Calculated properties

* Pd2 Si2 Sm1 (No. 139): r2SCAN (remark: 4f levels left out) computed Eg 0.00 eV
* Mo6SbS8 (R-3): r2SCAN enthalpy of formation -0.70 eV/atom
* Ir2 Ni3 Os1 Pt2 (No. 99): r2SCAN enthalpy of formation -0.02 eV/atom
* La1 Pd2 (No. 191): PBE volume 22.9 Å3/atom